VSbO5 in C2/c, no. 15, temperature: 300
functional: Boltzmann equation in the hybrid HSE06
direction-averaged lattice thermal conductivity κ_lat at 300 K from the HSE06 phonon BTE: 4.26 W m⁻¹ K⁻¹
LTC in the most thermally resistive direction at 300 K from the phonon Boltzmann equation at the HSE06 level: 3.26 W m⁻¹ K⁻¹
max-to-min anisotropy ratio of the phonon thermal conductivity at 300 K from HSE06 BTE calculations: 1.65
avg. phonon linewidth/frequency (300 K, BTE, HSE06): 2.56 %
off-diagonal fraction κ_OD/κ_L at 300 K from phonon Boltzmann transport at the HSE06 level: 9.30 %

aluminium orthovanadate in P3121, no. 152
functional: r2SCAN meta-GGA
net magnetic moment μ: 0.00 μB/atom

Tb2PbN in P63/mmc
functional: r2SCAN meta-GGA
phonon-limited resistivity at 300 K along the most conductive direction (r2SCAN): 19.31 uOhm cm

Mn4Ta2O9 in P-3c1, no. 165
functional: r2SCAN+U
rigidity modulus: 56 GPa
Young modulus: 150 GPa

SrCaF4(111) surface in Cmc21, no. 36
functional: r2SCAN+rVV10
surface energy σ: 0.55 J/m^2

CsLaZnTe3 in Cmcm
functional: AMSET without the carriers' screening of phonons (r2SCAN's bands fitted to HSE06's, with spin-orbit coupling)
Fröhlich scattering fraction for holes in the impurity-free crystal at 900 K: 98 %
p-type power factor anisotropy at 900 K (AMSET, best-axis peak over worst-axis value at the same doping): 6.7
maximum p-type power factor along the best axis at 900 K from AMSET: 6.9 μW/(cm K²)
AMSET-predicted p-type electrical conductivity at a carrier density of 10¹⁹ cm⁻³ and T = 900 K: 4 S/cm
hole drift mobility μ computed using AMSET at a carrier density of 10¹⁹ cm⁻³ and 900 K: 2 cm2/V·s

Be2Ge2As3P in C2, no. 5
functional: an optimally tuned hybrid (PBE-based, with a spin-orbit correction)
computed lowest direct band gap minus fundamental band gap from the optimally tuned hybrid: 0.39 eV

cubic antiperovskite manganese copper nitride
functional: r2SCAN meta-GGA
energy lowering from the most stable collinear to a non-collinear spin structure: 44.8 meV per magnetic atom
energy gain of noncollinear order at fixed geometry: 43.1 meV per magnetic atom
E(lowest coplanar or collinear) − E(noncoplanar): 13.5 meV per magnetic atom
energy gain of the lowest magnetic state found (collinear or noncollinear) over the trial's own order: 44.8 meV per magnetic atom
angle between the closest noncollinear magnetic moments: 85 °
net magnetic moment per magnetic atom with unconstrained spin directions: 2.10 μB

Sc6Te2Se in C2/m
functional: r2SCAN, from the optical spectrum
ω_p,intra: 2.16 eV

Ca2Ni(OH)6 in P21/c, no. 14
functional: r2SCAN+U
min. optical phonon freq. (Γ point): 90 cm^-1

Ti3SnO8 in P2
functional: DFT (PBEsol)
cell volume per atom: 10.6 A^3/atom

CaMnPF in P4/nmm
functional: HSE06 with independent particles, at long wavelengths
static birefringence Δn (HSE06, IPA): 0.301
n(0) (HSE06, IPA): 2.56

CuCo4InSe8 in F-43m, temperature: 300
functional: Boltzmann equation in PET-MAD, on a structure that the potential relaxed and DFT didn't
coherence (tunnelling) conductivity normalised to total κ_L at 300 K (BTE, MLIP force constants): 2.69 %
Γ_4ph/Γ_total of heat-carrying modes (300 K, BTE, ML potential): 4.8 %
phonon mean free path at 50% cumulative lattice thermal conductivity at 300 K (BTE, machine-learning potential): 76.4 nm
lattice thermal conductivity along the a axis at 300 K from the Boltzmann transport equation with a machine learning interatomic potential: 6.84 W m⁻¹ K⁻¹
lattice thermal conductivity along the b axis at 300 K from the Boltzmann transport equation with a machine-learning potential: 6.84 W m⁻¹ K⁻¹
MLIP-based BTE lattice thermal conductivity along c at 300 K: 6.84 W m⁻¹ K⁻¹

NiAl2(101) surface in I4/mmm, no. 139, spin-unpolarized
functional: r2SCAN meta-GGA
surface energy σ: 1.68 J/m^2

Sc3AgS in Pnma, no. 62
functional: r2SCAN meta-GGA
electrical resistivity at 300 K: 96.0 uOhm cm

zinc-blende magnesium monosulfide
functional: r2SCAN meta-GGA
BTE-calculated LTC along the a axis at 300 K using r2SCAN: 43.36 W m⁻¹ K⁻¹
component of the lattice thermal conductivity tensor along b at 300 K (DFT-r2SCAN, BTE): 43.36 W m⁻¹ K⁻¹
κ_L along c at 300 K (r2SCAN-BTE): 43.36 W m⁻¹ K⁻¹
r2SCAN BTE mean free path Λ_50 at 50% thermal conductivity accumulation at 300 K: 66.2 nm
Tr(κ_L)/3 of the isotopically pure material at 300 K (BTE, r2SCAN functional): 46.05 W m⁻¹ K⁻¹
fractional four-phonon contribution to the inverse lifetime of heat-carrying phonons at 300 K from Boltzmann transport theory at the r2SCAN level: 11.7 %

Ba9Ge4O in I4/m, no. 87
functional: r2SCAN meta-GGA
r2SCAN λ_ep at a hole doping of 0.1 h⁺/atom: 0.66
Allen–Dynes log-average phonon frequency (0.1 holes/atom, r2SCAN): 7.4 meV
r2SCAN superconducting transition temperature from anisotropic theory with 0.1 holes per atom: 2.7 K
superconducting T_c at 0.1 holes/atom (r2SCAN): 2.4 K

LaMg3Ga2 in P6/mmm, (10-10) surface
functional: r2SCAN meta-GGA
surface energy σ: 0.85 J/m^2

matlockite-type strontium chloride fluoride in P4/nmm, no. 129
functional: r2SCAN meta-GGA
computed E_g^dir: 6.51 eV

HfNF in P21/c
functional: r2SCAN meta-GGA
ε_∞ (r2SCAN): 5.18

double perovskite barium lutetium tantalate
functional: r2SCAN0
computed bandgap: 6.21 eV

CdBe4Te5 in I-4, no. 82
functional: r2SCAN+rVV10
density: 5.34 g/cc
ΔE vs. competing phases: 23 meV per atom
cohesive energy per atom: 3.39 eV atom⁻¹

Li3AuTl2 in P4/mmm, no. 123
functional: r2SCAN meta-GGA
v_F (rms): 11.69 10⁵ m/s
ω_p,a: 7.67 eV
ω_p (E ∥ b): 7.67 eV
plasma frequency for light polarized along c: 6.84 eV

MgAg3 in I4/mmm
functional: r2SCAN meta-GGA
electrical resistivity at 300 K: 2.9 uOhm cm